bare Ru(0001), reaction C2H5O* → C2H5* + O* at a full inhibitor layer of ethanol (bound by EtOH → C2H5O* + ½ H2; 5.7 per nm²), 1.57 nm² cell
functional: rev-vdW-DF2//r²SCAN+rVV10
remark: r2SCAN+rVV10 missed its lab check on layers' densities and losses; the products may lie far above their lowest places; the reference surface relaxed to a lower form
reaction energy (to the adsorbed products): 0.35 eV